DFT results

Within rev-vdW-DF2, CCCC adsorbed on Al-terminated RuAl(100) is found to have a closest C(ads)–Al(surf) contact of 2.01 angstrom and a longest C-C bond length in the adsorbate of 1.40 angstrom.

the CH3CHCHC adsorbate on the Al/Ir-terminated IrAl(110) facet was studied in rev-vdW-DF2, where its closest C(ads)–Al(surf) contact equals 1.93 angstrom, its closest C(ads)–Ir(surf) contact equals 2.04 angstrom, its longest C-C bond length in the adsorbate equals 1.50 angstrom and its C–H bond length in the adsorbate equals 1.10 angstrom.

the CCCC adsorbate on the Al/Sc-terminated Al3Sc(111) facet was studied in rev-vdW-DF2, where its closest C(ads)–Al(surf) contact equals 2.02 angstrom, its closest C(ads)–Sc(surf) contact equals 2.23 angstrom and its longest C-C bond length in the adsorbate equals 1.35 angstrom.

CH2C adsorbed on Al-terminated γ-TiAl(110) was studied in rev-vdW-DF2, where its closest C(ads)–Al(surf) contact equals 2.08 angstrom, its closest C(ads)–Ti(surf) contact equals 2.11 angstrom, its C–C bond distance in the adsorbate equals 1.47 angstrom and its C–H bond length in the adsorbate equals 1.10 angstrom.

CN adsorbed on Al/Ni-terminated NiAl(110) was studied in rev-vdW-DF2, where its closest C(ads)–Al(surf) contact equals 1.99 angstrom, its closest C(ads)–Ni(surf) contact equals 2.08 angstrom, its closest N(ads)–Al(surf) contact equals 1.97 angstrom, its closest N(ads)–Ni(surf) contact equals 2.24 angstrom and its C–N bond length in the adsorbate equals 1.24 angstrom.

Within rev-vdW-DF2, the CH3CCCCH3 adsorbate on the Al/Rh-terminated RhAl(110) facet is found to have a closest C(ads)–Al(surf) contact of 2.05 angstrom, a closest C(ads)–Rh(surf) contact of 2.13 angstrom and a longest C-C bond length in the adsorbate of 1.52 angstrom.

Within r2SCAN+rVV10, AlMe3 adsorbed on bare α-Al2O3(0001) (0.73 intact molecules per nm²) (remark: at best metastable, as a reacted form is lower in r2SCAN+rVV10) is found to have a shortest bond length between an C atom of the adsorbate and an Al atom of the surface of 2.13 angstrom, a shortest bond length between an Al atom of the adsorbate and an O atom of the surface of 1.91 angstrom, a maximum change in Al–C bond length upon adsorption of 0.295 angstrom and a maximum change in C–H bond length upon adsorption of 0.023 angstrom.

Within rev-vdW-DF2, CCHCHC adsorbed on θ-CuAl2(001) with Al termination is found to have a closest C(ads)–Al(surf) contact of 2.00 angstrom, a longest C-C bond length in the adsorbate of 1.47 angstrom and a C–H bond length in the adsorbate of 1.10 angstrom.

Within rev-vdW-DF2, c-[CCHCHCHCH] adsorbed on Al3Ti(110) with Al termination is found to have a closest C(ads)–Al(surf) contact of 1.97 angstrom, a longest C-C bond length in the adsorbate of 1.48 angstrom and a C–H bond length in the adsorbate of 1.09 angstrom.

chain-C6 adsorbed on Al-terminated Al3Ta(110) (chain-C6: a chain of bare carbon atoms) was studied in rev-vdW-DF2, where its closest C(ads)–Al(surf) contact equals 1.95 angstrom, its closest C(ads)–Ta(surf) contact equals 2.43 angstrom and its longest C-C bond length in the adsorbate equals 1.41 angstrom.

Within r2SCAN+rVV10, hexafluorobutadiene adsorbed on bare AlN(10-10) (coverage 1.08 per nm², intact) (remark: at best metastable, as a reacted form is lower in r2SCAN+rVV10) is found to have a shortest bond length between an C atom of the adsorbate and an Al atom of the surface of 2.07 angstrom, a shortest bond length between an F atom of the adsorbate and an Al atom of the surface of 1.95 angstrom, a shortest bond length between an C atom of the adsorbate and an N atom of the surface of 1.42 angstrom, a largest Δr(C–C) upon adsorption of 0.234 angstrom and a maximum change in C–F bond length upon adsorption of 0.099 angstrom.

CO adsorbed on bare Al(111) (coverage 0.91 per nm², intact) was studied in RPBE, where its shortest bond length between an C atom of the adsorbate and an Al atom of the surface equals 2.04 angstrom.